Simulation summary

1. 4H-SiC (P6<sub>3</sub>mc), defect pair of an Al-on-Si substitution and a vanadium-on-Si substitution: HSE06 binding energy (positive if they attract) (Fermi level at the valence band's top) 0.45 eV, binding energy (positive if they attract) (Fermi level at mid-gap) 0.14 eV, binding energy (positive if they attract) (Fermi level at the conduction band's bottom) -0.47 eV, binding energy (positive if they attract) (between neutral defects) 1.53 eV